Relaxed structures from a DFT study of an O vacancy near the interface of amorphous Al2O3 on bixbyite In2O3(001)

They can include metastable forms and reference structures, such as a clean host or a free molecule. Learned potentials proposed many of the starting structures, and made any amorphous part.

A periodic cell (Al44In48O137, charge +2), relaxed in r2SCAN:
229
Lattice="10.1571 0 0 0 10.1571 0 0 0 26.5713" pbc="T T T"
O 6.401 3.994 0.127
O 1.877 4.346 0.261
O 3.849 9.427 0.35
In 2.643 7.74 0.975
In 7.831 2.674 1.119
In 0.044 4.904 1.126
In 0.175 9.818 1.089
In 7.587 7.731 1.168
In 5.262 0.536 1.254
In 2.671 2.7 1.303
In 5.344 5.41 1.318
O 9.284 1.234 2.091
O 1.185 6.397 2.124
O 6.292 9.074 2.136
O 4.159 3.996 2.228
O 3.988 6.766 2.356
O 1.693 9.146 2.402
O 8.695 4.109 2.48
O 6.788 6.324 2.543
O 9.059 8.64 2.469
O 3.649 1.287 2.564
O 6.474 1.72 2.619
O 1.33 3.615 2.696
In 7.803 0.113 3.34
In 2.638 5.22 3.342
In 9.947 2.652 3.711
In 0.468 7.738 3.66
In 5.501 7.752 3.695
In 4.909 2.661 3.784
In 2.643 0.131 4.021
In 7.781 5.215 4.089
O 1.339 1.693 4.841
O 6.433 3.67 4.838
O 9.094 6.803 4.808
O 3.986 8.718 4.769
O 8.723 1.259 4.88
O 3.652 4.13 4.914
O 1.717 6.352 4.883
O 6.773 9.185 4.859
O 6.311 6.435 5.249
O 1.229 9.098 5.211
O 4.086 1.329 5.286
O 9.2 4.027 5.268
In 0.148 0.494 6.24
In 2.68 2.704 6.242
In 0.151 5.583 6.239
In 2.663 7.776 6.232
In 7.749 7.783 6.223
In 5.222 9.973 6.225
In 7.768 2.697 6.251
In 5.213 4.9 6.258
O 6.327 1.373 7.202
O 1.269 4.054 7.216
O 4.098 6.448 7.211
O 9.176 9.125 7.188
O 3.637 9.214 7.55
O 1.713 1.288 7.59
O 6.802 4.14 7.574
O 8.732 6.369 7.561
O 6.411 8.763 7.631
O 9.115 1.738 7.654
O 4.024 3.671 7.686
O 1.337 6.819 7.659
In 7.748 0.182 8.413
In 2.691 5.256 8.446
In 0.5 2.718 8.77
In 5.585 2.735 8.798
In 4.866 7.812 8.756
In 9.953 7.799 8.765
In 2.692 0.192 9.109
In 7.776 5.27 9.105
O 4.031 1.764 9.943
O 9.132 3.689 9.888
O 6.427 6.863 9.85
O 1.331 8.787 9.877
O 8.722 9.24 9.948
O 6.817 1.315 9.968
O 1.72 4.157 9.996
O 3.648 6.402 9.988
O 6.391 4.1 10.336
O 9.199 6.463 10.345
O 4.105 9.184 10.323
O 1.267 1.395 10.364
In 5.22 0.569 11.322
In 2.693 2.727 11.337
In 7.819 2.754 11.303
In 0.152 4.909 11.307
In 5.282 5.668 11.299
In 2.689 7.848 11.275
In 7.734 7.828 11.287
In 0.113 10.032 11.281
O 4.154 4.101 12.157
O 1.242 6.467 12.339
O 6.289 9.183 12.27
O 9.235 1.417 12.421
O 6.823 6.425 12.639
O 1.667 9.209 12.62
O 6.46 1.854 12.657
O 8.799 4.159 12.689
O 4.041 6.983 12.731
O 9.1 8.801 12.655
O 3.653 1.372 12.847
O 1.392 3.683 12.777
In 7.721 0.186 13.428
In 2.749 5.334 13.363
In 4.975 2.847 13.81
In 0.396 7.763 13.799
In 10.053 2.792 13.978
In 5.524 7.862 13.96
In 2.534 0.103 14.156
In 7.926 5.387 14.166
O 3.853 4.334 14.787
O 6.989 9.069 14.909
O 8.941 7.043 14.957
O 6.802 3.678 15.074
O 8.769 1.211 15.23
O 1.261 1.498 15.207
O 2.145 6.385 15.229
O 4.079 9.335 15.177
O 5.799 1.419 15.256
O 6.118 6.264 15.272
O 9.428 4.232 15.427
O 1.102 8.986 15.402
Al 7.319 2.1 15.795
Al 8.005 8.173 15.973
Al 0.034 0.221 16.146
Al 4.717 0.458 16.21
Al 6.056 4.825 16.222
Al 3.139 5.061 16.253
O 1.691 4.022 16.529
Al 1.772 7.468 16.626
Al 0.137 4.892 16.805
O 3.595 1.696 16.902
Al 1.889 2.247 16.869
O 9.168 9.102 16.969
O 4.673 4.221 17.095
O 0.268 6.611 17.304
O 7.494 4.971 17.382
O 6.992 7.723 17.36
O 3.111 6.356 17.544
O 0.609 1.175 17.581
O 7.391 2.15 17.583
O 5.639 10.088 17.578
O 1.537 8.7 17.941
Al 4.086 3.025 18.306
Al 8.04 3.6 18.41
Al 7.481 6.413 18.37
Al 9.961 8.148 18.395
O 9.798 4.091 18.45
Al 5.84 8.55 18.465
Al 6.594 0.924 18.745
O 2.317 2.911 18.676
O 4.192 8.194 19.045
Al 4.066 6.328 19.078
O 5.948 6.45 19.221
Al 0.75 0.752 19.301
O 5.042 1.865 19.442
O 8.759 7 19.449
Al 2.566 8.77 19.36
O 4.226 4.487 19.483
Al 1.021 3.653 19.588
O 6.841 9.457 19.583
O 9.754 9.555 19.634
O 6.951 3.906 19.734
O 2.458 0.337 19.808
O 7.733 1.463 20.13
O 0.233 2.187 20.244
O 1.74 7.518 20.208
Al 5.946 5.212 20.566
Al 8.235 9.806 20.673
Al 3.904 1.022 20.789
O 1.846 4.762 20.839
Al 6.382 2.553 20.907
Al 3.602 4.22 21.121
O 4.219 6.239 21.066
Al 8.453 6.801 21.248
Al 9.093 2.207 21.529
Al 1.437 6.435 21.476
O 3.015 2.53 21.613
O 5.313 3.936 21.724
O 7.193 5.709 21.71
O 5.46 1.202 21.764
O 7.814 8.374 21.809
O 3.71 9.389 21.753
O 9.919 6.113 21.98
O 9.098 0.497 22.06
O 7.645 2.96 22.121
Al 3.988 7.628 22.157
O 0.086 3.303 22.507
Al 1.649 2.499 22.786
O 2.409 7.143 22.828
O 1.456 0.738 22.877
Al 6.856 4.197 23.136
Al 2.943 9.995 23.21
Al 9.887 4.887 23.349
Al 6.875 8.285 23.365
Al 10.092 10.112 23.401
Al 5.675 1.158 23.504
O 5.16 7.69 23.485
O 0.09 8.447 23.924
O 6.853 10.006 23.999
O 4.049 0.848 24.119
O 6.093 2.715 24.163
O 8.379 4.669 24.152
O 6.081 5.387 24.17
O 0.955 5.677 24.399
O 1.686 3.048 24.485
O 7.889 7.381 24.455
Al 1.728 7.587 24.563
O 2.491 9.219 24.66
O 9.492 1.001 24.763
Al 4.782 6.315 24.913
O 4.039 4.503 25.143
Al 2.295 4.77 25.226
Al 7.442 5.791 25.272
Al 7.9 0.349 25.383
Al 9.388 7.773 25.418
O 3.09 6.716 25.499
Al 0.459 2.226 25.57
Al 5.2 3.224 25.59
Al 3.192 0.41 25.754
O 5.971 6.689 26.3
O 0.844 7.957 26.283
O 8.597 9.152 26.319
O 4.166 1.962 26.431
O 1.56 1.114 26.504
O 6.901 1.171 26.503
O 9.543 3.201 26.517
O 8.759 6.314 26.53

A periodic cell (Al44In48O137, charge +2), relaxed in r2SCAN:
229
Lattice="10.1571 0 0 0 10.1571 0 0 0 26.5713" pbc="T T T"
O 9.557 3.226 -0.001
O 6.442 4.011 0.118
O 1.946 4.498 0.345
O 3.855 9.429 0.283
In 2.656 7.751 0.96
In 7.835 2.685 1.137
In 0.206 9.829 1.096
In 5.256 0.538 1.227
In 0.055 4.93 1.151
In 7.609 7.737 1.164
In 2.7 2.734 1.259
In 5.362 5.413 1.306
O 9.298 1.24 2.089
O 1.181 6.435 2.14
O 6.296 9.081 2.116
O 4.187 4.002 2.224
O 3.999 6.773 2.331
O 1.72 9.155 2.402
O 3.657 1.301 2.535
O 8.706 4.119 2.497
O 6.802 6.332 2.539
O 9.074 8.652 2.471
O 6.478 1.719 2.611
O 1.35 3.612 2.689
In 7.812 0.12 3.327
In 2.647 5.229 3.322
In 9.963 2.659 3.706
In 0.481 7.756 3.669
In 5.513 7.758 3.679
In 4.919 2.666 3.771
In 2.66 0.145 4.006
In 7.791 5.224 4.091
O 1.352 1.7 4.836
O 6.444 3.674 4.832
O 9.107 6.809 4.808
O 4 8.723 4.756
O 6.785 9.188 4.846
O 8.735 1.265 4.872
O 3.662 4.138 4.903
O 1.734 6.354 4.881
O 6.319 6.442 5.242
O 1.25 9.108 5.21
O 4.098 1.335 5.271
O 9.215 4.032 5.271
In 0.162 0.501 6.231
In 2.693 2.713 6.228
In 7.782 2.701 6.241
In 5.223 4.904 6.245
In 0.167 5.588 6.233
In 2.68 7.78 6.222
In 7.761 7.788 6.212
In 5.236 9.977 6.208
O 6.339 1.377 7.187
O 1.285 4.06 7.217
O 4.112 6.451 7.205
O 9.19 9.129 7.173
O 3.654 9.22 7.539
O 1.73 1.295 7.582
O 9.13 1.741 7.646
O 6.813 4.144 7.566
O 8.745 6.375 7.554
O 6.425 8.768 7.619
O 4.036 3.674 7.677
O 1.353 6.823 7.655
In 7.762 0.184 8.396
In 2.705 5.259 8.438
In 4.882 7.816 8.743
In 0.517 2.721 8.761
In 5.599 2.738 8.783
In 9.964 7.804 8.75
In 2.71 0.201 9.096
In 7.79 5.272 9.094
O 6.439 6.861 9.834
O 6.833 1.321 9.945
O 4.046 1.777 9.944
O 9.151 3.701 9.87
O 1.346 8.795 9.86
O 8.735 9.24 9.929
O 1.741 4.159 10.003
O 3.665 6.401 9.979
O 6.398 4.099 10.331
O 9.216 6.467 10.336
O 4.116 9.19 10.309
O 1.289 1.402 10.356
In 5.241 0.573 11.3
In 2.704 2.729 11.343
In 7.843 2.755 11.279
In 0.179 4.92 11.299
In 5.29 5.667 11.284
In 7.748 7.822 11.27
In 2.697 7.852 11.257
In 0.131 10.033 11.258
O 4.157 4.112 12.192
O 6.309 9.182 12.227
O 1.272 6.469 12.322
O 9.259 1.419 12.379
O 6.482 1.851 12.63
O 6.82 6.411 12.621
O 9.116 8.806 12.628
O 1.684 9.217 12.611
O 8.841 4.154 12.664
O 4.043 6.995 12.716
O 1.448 3.696 12.822
O 3.665 1.385 12.857
In 7.742 0.184 13.397
In 2.781 5.359 13.398
In 4.997 2.861 13.778
In 0.408 7.766 13.771
In 5.524 7.878 13.918
In 10.084 2.763 13.954
In 7.949 5.373 14.136
In 2.556 0.087 14.163
O 4.12 4.579 14.848
O 8.944 7.034 14.876
O 6.967 9.087 14.863
O 6.764 3.733 14.971
O 4.127 9.33 15.14
O 8.77 1.226 15.156
O 1.26 1.448 15.204
O 5.811 1.474 15.236
O 2.067 6.31 15.224
O 6.246 6.405 15.329
O 9.379 4.14 15.421
O 1.127 8.943 15.407
Al 7.351 2.179 15.704
Al 7.907 8.079 15.895
Al 0.014 0.199 16.107
Al 5.885 4.853 16.08
Al 4.777 0.446 16.176
Al 3.129 5.032 16.299
O 1.706 3.947 16.458
Al 1.667 7.407 16.61
Al 0.139 4.829 16.747
O 9.091 9.087 16.834
O 3.6 1.593 16.912
Al 1.9 2.171 16.903
O 4.639 4.162 17.141
O 0.153 6.551 17.222
O 7.397 4.983 17.298
O 7.044 7.775 17.437
O 7.431 2.207 17.482
O 3.053 6.357 17.532
O 5.804 10.067 17.489
O 0.564 1.122 17.576
O 1.336 8.582 17.961
Al 8.044 3.658 18.311
Al 9.743 8.128 18.267
Al 4.077 3.008 18.397
O 9.807 4.066 18.382
Al 7.354 6.353 18.361
Al 5.787 8.523 18.436
Al 6.637 1.017 18.596
O 2.308 2.868 18.647
O 4.118 8.364 18.932
Al 3.802 6.402 19.202
O 5.817 6.537 19.215
Al 0.597 0.695 19.321
Al 2.45 8.766 19.274
O 5.123 1.776 19.41
O 8.68 6.955 19.408
O 4.195 4.498 19.548
Al 1.022 3.628 19.557
O 9.506 9.507 19.567
O 6.969 3.951 19.654
O 6.355 9.545 19.833
O 2.159 0.163 19.914
O 7.715 1.405 19.999
O 2.203 7.214 20.053
O 0.184 2.205 20.228
Al 5.91 5.234 20.531
Al 4.873 0.234 20.576
O 1.812 4.746 20.747
Al 8.131 9.883 20.731
Al 6.487 2.591 20.858
Al 3.648 4.255 21.239
O 4.3 6.16 21.219
Al 8.44 6.832 21.21
Al 1.479 6.382 21.39
Al 9.249 2.277 21.634
O 5.445 3.9 21.689
O 7.193 5.739 21.667
O 3.93 9.322 21.712
O 5.746 1.149 21.79
O 7.774 8.406 21.792
O 9.946 6.196 21.925
O 7.757 3.013 22.045
O 9.114 0.538 22.06
O 3.095 2.889 22.095
Al 4.022 7.571 22.24
O 0.151 3.389 22.582
O 2.368 7.193 22.742
O 1.469 0.859 22.897
Al 1.7 2.632 22.984
Al 3.014 10.154 23.038
Al 6.883 4.23 23.068
Al 9.912 4.986 23.344
Al 10.136 0.008 23.409
Al 6.897 8.287 23.397
Al 5.766 1.186 23.536
O 5.19 7.69 23.55
O 0.1 8.497 23.915
O 6.897 9.998 24.035
O 4.126 0.881 24.067
O 8.405 4.704 24.118
O 6.176 2.748 24.155
O 6.102 5.383 24.161
O 0.97 5.757 24.404
O 7.936 7.376 24.447
Al 1.757 7.659 24.497
O 2.558 9.273 24.474
O 1.653 3.128 24.669
O 9.499 1.031 24.776
Al 4.821 6.324 24.929
O 4.068 4.545 25.217
Al 2.314 4.857 25.277
Al 7.472 5.786 25.265
Al 7.933 0.346 25.411
O 3.112 6.762 25.435
Al 9.433 7.782 25.414
Al 0.44 2.229 25.63
Al 5.241 3.251 25.567
Al 3.22 0.408 25.668
O 0.904 8.026 26.249
O 6.014 6.698 26.301
O 8.632 9.149 26.328
O 4.19 1.973 26.39
O 1.577 1.103 26.498
O 6.921 1.177 26.51
O 8.799 6.328 26.527

A periodic cell (Al44In48O137, charge +2), relaxed in HSE06:
229
Lattice="10.1571 0 0 0 10.1571 0 0 0 26.5713" pbc="T T T"
O 9.547 3.217 0.016
O 6.402 3.97 0.175
O 1.933 4.478 0.342
O 3.846 9.435 0.302
In 2.651 7.758 0.973
In 0.203 9.841 1.121
In 5.257 0.533 1.237
In 7.828 2.676 1.152
In 0.059 4.914 1.164
In 7.623 7.736 1.181
In 2.709 2.738 1.271
In 5.364 5.413 1.318
O 9.292 1.24 2.111
O 6.302 9.074 2.121
O 4.178 4.012 2.245
O 1.175 6.425 2.152
O 3.997 6.772 2.329
O 1.711 9.153 2.412
O 3.658 1.303 2.546
O 8.708 4.117 2.506
O 6.801 6.334 2.545
O 9.075 8.658 2.487
O 6.471 1.705 2.624
O 1.353 3.609 2.698
In 7.809 0.123 3.341
In 2.644 5.226 3.332
In 9.967 2.66 3.717
In 0.481 7.751 3.676
In 5.516 7.761 3.684
In 4.918 2.668 3.778
In 2.664 0.145 4.014
In 7.792 5.223 4.098
O 1.355 1.696 4.846
O 6.443 3.677 4.837
O 9.108 6.804 4.815
O 4.005 8.724 4.759
O 8.74 1.269 4.878
O 3.663 4.135 4.914
O 1.734 6.355 4.886
O 6.784 9.186 4.852
O 6.322 6.441 5.243
O 1.257 9.108 5.211
O 4.1 1.334 5.276
O 9.213 4.034 5.275
In 0.165 0.501 6.234
In 2.696 2.712 6.235
In 7.783 2.703 6.244
In 5.224 4.905 6.248
In 0.168 5.588 6.238
In 2.682 7.78 6.224
In 7.762 7.787 6.216
In 5.238 9.979 6.212
O 6.346 1.376 7.188
O 1.288 4.061 7.221
O 4.111 6.451 7.209
O 9.19 9.131 7.172
O 3.658 9.218 7.54
O 1.731 1.298 7.586
O 9.134 1.74 7.644
O 6.813 4.144 7.567
O 8.749 6.378 7.556
O 6.425 8.772 7.618
O 4.04 3.679 7.68
O 1.353 6.822 7.652
In 7.766 0.187 8.392
In 2.706 5.261 8.439
In 4.883 7.818 8.741
In 9.967 7.805 8.748
In 0.517 2.723 8.761
In 5.602 2.74 8.78
In 2.711 0.201 9.097
In 7.792 5.273 9.092
O 6.438 6.859 9.829
O 6.835 1.329 9.937
O 4.05 1.777 9.945
O 9.153 3.704 9.87
O 1.347 8.797 9.861
O 8.74 9.241 9.919
O 1.739 4.162 10.002
O 3.667 6.408 9.977
O 6.402 4.103 10.324
O 9.216 6.468 10.33
O 4.113 9.194 10.304
O 1.292 1.404 10.351
In 0.132 10.038 11.249
In 5.246 0.577 11.289
In 2.707 2.735 11.339
In 7.843 2.759 11.274
In 0.181 4.925 11.296
In 5.29 5.666 11.276
In 7.749 7.825 11.258
In 2.7 7.856 11.256
O 4.156 4.12 12.191
O 6.317 9.19 12.211
O 1.274 6.471 12.328
O 9.255 1.421 12.373
O 6.481 1.851 12.619
O 6.818 6.413 12.605
O 9.115 8.815 12.609
O 1.683 9.221 12.605
O 8.845 4.158 12.655
O 4.044 6.997 12.714
O 1.447 3.697 12.815
O 3.664 1.395 12.85
In 7.742 0.186 13.388
In 2.784 5.361 13.399
In 4.998 2.857 13.769
In 0.395 7.777 13.753
In 10.085 2.761 13.943
In 5.536 7.873 13.897
In 7.944 5.368 14.124
In 2.558 0.086 14.152
O 4.122 4.569 14.844
O 8.938 7.028 14.847
O 6.971 9.075 14.84
O 6.764 3.737 14.963
O 8.765 1.224 15.145
O 4.132 9.356 15.12
O 1.258 1.431 15.193
O 5.814 1.487 15.234
O 2.074 6.286 15.227
O 6.252 6.403 15.313
O 9.376 4.124 15.409
O 1.125 8.924 15.392
Al 7.357 2.186 15.702
Al 7.898 8.062 15.878
Al 0.019 0.183 16.096
Al 5.874 4.852 16.066
Al 4.779 0.458 16.169
Al 3.121 5.021 16.296
O 1.7 3.932 16.452
Al 1.651 7.38 16.606
Al 0.134 4.812 16.737
O 9.088 9.071 16.813
O 3.603 1.6 16.909
Al 1.899 2.161 16.899
O 4.632 4.166 17.137
O 0.136 6.533 17.204
O 7.385 4.984 17.298
O 7.032 7.776 17.43
O 7.428 2.209 17.482
O 3.037 6.34 17.532
O 5.801 10.078 17.487
O 0.57 1.105 17.564
O 1.322 8.556 17.954
Al 8.037 3.663 18.306
Al 9.729 8.124 18.252
Al 4.071 3.009 18.392
O 9.801 4.058 18.372
Al 7.342 6.356 18.357
Al 5.78 8.534 18.428
Al 6.626 1.027 18.599
O 2.305 2.862 18.642
O 4.113 8.349 18.906
Al 3.801 6.398 19.193
O 5.813 6.532 19.218
Al 0.592 0.687 19.311
Al 2.448 8.754 19.257
O 5.116 1.776 19.414
O 8.672 6.957 19.398
Al 1.019 3.623 19.548
O 4.196 4.495 19.547
O 9.493 9.509 19.55
O 6.973 3.948 19.656
O 6.344 9.548 19.829
O 2.145 0.143 19.898
O 7.706 1.401 20.005
O 2.22 7.211 20.053
O 0.178 2.201 20.218
Al 5.911 5.231 20.529
Al 4.885 0.242 20.586
O 1.806 4.747 20.731
Al 8.137 9.885 20.727
Al 6.491 2.596 20.864
Al 3.649 4.267 21.236
O 4.296 6.151 21.224
Al 8.439 6.834 21.201
Al 1.488 6.381 21.384
Al 9.252 2.275 21.631
O 5.451 3.901 21.689
O 7.196 5.74 21.66
O 3.935 9.33 21.715
O 5.746 1.158 21.8
O 7.775 8.41 21.786
O 9.951 6.203 21.914
O 9.128 0.536 22.056
O 3.093 2.931 22.126
O 7.761 3.012 22.052
Al 4.022 7.571 22.235
O 0.151 3.39 22.577
O 2.369 7.204 22.737
O 1.48 0.862 22.904
Al 1.697 2.637 22.993
Al 6.889 4.235 23.07
Al 3.022 10.15 23.05
Al 9.921 4.992 23.333
Al 10.145 0.016 23.415
Al 6.896 8.302 23.392
Al 5.767 1.196 23.544
O 5.197 7.688 23.541
O 0.11 8.508 23.928
O 6.899 10.008 24.04
O 4.13 0.879 24.078
O 8.412 4.734 24.109
O 6.176 2.754 24.17
O 6.112 5.385 24.168
O 0.986 5.753 24.39
O 7.941 7.412 24.451
Al 1.765 7.657 24.5
O 2.565 9.274 24.485
O 1.639 3.127 24.676
O 9.5 1.033 24.78
Al 4.824 6.313 24.936
O 4.07 4.543 25.227
Al 7.484 5.83 25.245
Al 2.315 4.854 25.281
Al 7.937 0.345 25.418
O 3.118 6.756 25.436
Al 9.445 7.801 25.426
Al 0.438 2.231 25.644
Al 5.235 3.246 25.584
Al 3.216 0.409 25.682
O 6.021 6.681 26.305
O 0.917 8.02 26.254
O 8.649 9.16 26.348
O 4.181 1.966 26.402
O 1.568 1.104 26.516
O 6.926 1.162 26.526
O 8.799 6.346 26.527

A periodic cell (Al44In48O137, charge +1, net moment 1 μB), relaxed in HSE06:
229
Lattice="10.1571 0 0 0 10.1571 0 0 0 26.5713" pbc="T T T"
O 9.51 3.198 0.062
O 6.437 3.945 0.209
O 1.923 4.546 0.322
O 3.817 9.414 0.329
In 2.605 7.739 0.979
In 0.039 4.925 1.13
In 0.17 9.814 1.125
In 7.81 2.653 1.19
In 7.585 7.717 1.17
In 5.226 0.516 1.262
In 2.686 2.782 1.252
In 5.302 5.392 1.251
O 9.266 1.216 2.13
O 6.275 9.058 2.131
O 1.137 6.422 2.167
O 4.16 4.008 2.259
O 3.961 6.757 2.309
O 1.678 9.14 2.43
O 8.704 4.114 2.521
O 6.747 6.307 2.526
O 9.039 8.636 2.488
O 3.622 1.308 2.551
O 6.445 1.681 2.646
O 1.334 3.606 2.692
In 2.616 5.22 3.33
In 7.785 0.098 3.354
In 9.948 2.657 3.716
In 0.448 7.741 3.686
In 5.486 7.731 3.673
In 4.882 2.656 3.781
In 2.635 0.136 4.011
In 7.757 5.209 4.084
O 1.325 1.685 4.85
O 6.414 3.658 4.838
O 9.076 6.789 4.82
O 3.979 8.703 4.754
O 8.717 1.253 4.884
O 3.63 4.121 4.921
O 1.705 6.34 4.892
O 6.756 9.162 4.859
O 6.293 6.421 5.241
O 1.231 9.096 5.22
O 4.071 1.314 5.284
O 9.181 4.02 5.281
In 0.136 0.485 6.239
In 2.667 2.693 6.241
In 7.756 2.684 6.245
In 5.197 4.884 6.249
In 0.137 5.57 6.241
In 2.656 7.762 6.225
In 7.731 7.765 6.222
In 5.21 9.955 6.214
O 6.321 1.351 7.186
O 1.258 4.042 7.221
O 4.083 6.43 7.205
O 9.163 9.111 7.178
O 3.63 9.194 7.544
O 1.703 1.275 7.592
O 6.784 4.121 7.566
O 8.721 6.359 7.562
O 6.396 8.748 7.625
O 9.106 1.721 7.65
O 4.013 3.657 7.682
O 1.324 6.806 7.654
In 7.741 0.162 8.402
In 2.676 5.241 8.441
In 4.854 7.789 8.75
In 0.49 2.7 8.769
In 5.57 2.709 8.78
In 9.945 7.787 8.76
In 2.679 0.169 9.105
In 7.764 5.249 9.095
O 6.413 6.832 9.836
O 6.797 1.297 9.935
O 4.018 1.738 9.937
O 9.122 3.678 9.874
O 1.327 8.766 9.885
O 8.723 9.22 9.929
O 1.71 4.132 9.992
O 3.635 6.387 9.968
O 6.373 4.075 10.311
O 9.194 6.442 10.33
O 4.088 9.162 10.31
O 1.26 1.374 10.357
In 5.207 0.542 11.307
In 2.683 2.697 11.341
In 7.798 2.729 11.272
In 0.152 4.898 11.3
In 5.26 5.626 11.278
In 2.687 7.832 11.289
In 7.73 7.802 11.266
In 0.121 10.009 11.285
O 4.14 4.06 12.171
O 6.297 9.155 12.216
O 1.25 6.443 12.343
O 9.195 1.39 12.371
O 6.436 1.827 12.611
O 8.786 4.134 12.649
O 6.815 6.383 12.604
O 9.1 8.786 12.625
O 1.687 9.21 12.648
O 4.038 6.902 12.684
O 1.39 3.671 12.772
O 3.635 1.341 12.85
In 7.691 0.156 13.399
In 2.758 5.294 13.384
In 4.952 2.779 13.811
In 0.403 7.769 13.766
In 10.017 2.749 13.914
In 5.53 7.778 13.907
In 7.913 5.337 14.147
In 2.569 0.089 14.25
O 3.967 4.371 14.823
O 8.955 6.999 14.877
O 6.992 8.995 14.85
O 6.767 3.615 15.044
O 4.18 9.116 14.986
O 1.097 1.433 15.096
O 8.709 1.144 15.181
O 5.827 1.327 15.177
O 2.122 6.275 15.238
O 6.173 6.211 15.259
O 9.398 4.171 15.367
O 1.127 8.916 15.415
Al 7.3 2.05 15.758
Al 7.996 8.089 15.904
Al 4.796 0.234 16.043
Al 0.001 0.194 16.082
Al 5.993 4.752 16.18
O 3.375 1.229 16.323
Al 3.123 4.984 16.278
O 1.687 3.91 16.46
Al 1.72 7.362 16.614
Al 1.928 2.116 16.749
Al 0.131 4.805 16.73
O 9.138 9.069 16.89
O 4.66 4.087 17.144
O 0.203 6.528 17.235
O 7.04 7.663 17.332
O 7.453 4.909 17.351
O 0.631 1.103 17.537
O 7.402 2.113 17.532
O 5.681 10.034 17.499
O 3.086 6.277 17.552
O 1.45 8.566 17.959
Al 9.853 8.126 18.299
Al 8.052 3.55 18.366
O 9.821 3.997 18.359
Al 7.449 6.338 18.353
Al 5.896 8.497 18.429
O 2.44 2.795 18.544
Al 4.166 3.195 18.57
Al 6.611 0.895 18.675
O 4.231 8.239 18.93
Al 3.872 6.418 19.217
O 5.939 6.487 19.232
Al 2.598 8.731 19.246
Al 0.758 0.704 19.268
O 5.073 1.816 19.369
O 8.76 6.974 19.397
Al 1.107 3.589 19.453
O 6.863 9.453 19.542
O 4.231 4.587 19.647
O 9.759 9.506 19.609
O 6.964 3.906 19.688
O 2.459 0.245 19.753
O 7.755 1.454 20.059
O 2.244 7.236 20.073
O 0.31 2.175 20.205
O 1.846 4.721 20.619
Al 5.972 5.236 20.557
Al 4.032 0.857 20.704
Al 8.253 9.856 20.654
Al 6.491 2.553 20.897
O 4.357 6.257 21.236
Al 8.48 6.837 21.206
Al 3.684 4.458 21.42
Al 1.516 6.343 21.38
Al 9.27 2.273 21.587
O 5.554 1.189 21.733
O 5.434 3.902 21.72
O 7.262 5.711 21.674
O 7.837 8.41 21.779
O 3.759 9.413 21.753
O 9.984 6.188 21.911
O 9.199 0.538 22.03
O 7.751 2.959 22.104
Al 3.992 7.673 22.238
O 0.151 3.419 22.552
O 2.348 7.224 22.729
O 1.511 1.024 22.95
O 2.914 4.116 22.926
Al 2.974 0.038 23.139
Al 1.746 2.839 23.076
Al 6.893 4.203 23.109
Al 9.915 5.009 23.349
Al 6.911 8.326 23.348
Al 0.012 0.08 23.429
Al 5.723 1.198 23.489
O 5.206 7.741 23.52
O 0.105 8.558 23.93
O 6.886 10.038 23.99
O 4.106 0.919 24.128
O 8.401 4.724 24.125
O 6.135 2.744 24.178
O 6.091 5.39 24.153
O 0.914 5.81 24.447
O 7.941 7.42 24.423
Al 1.739 7.648 24.474
O 2.502 9.307 24.539
O 9.462 1.039 24.797
O 1.557 3.121 24.789
Al 4.825 6.327 24.935
Al 2.348 4.843 25.211
Al 7.476 5.85 25.227
Al 7.893 0.343 25.407
O 3.114 6.757 25.351
Al 9.437 7.806 25.411
O 4.144 4.583 25.508
Al 5.259 3.209 25.646
Al 3.178 0.414 25.739
Al 0.382 2.202 25.694
O 6.035 6.702 26.292
O 0.892 8.035 26.277
O 8.61 9.155 26.338
O 4.159 1.95 26.443
O 6.885 1.152 26.53
O 8.782 6.352 26.517
O 1.532 1.089 26.561
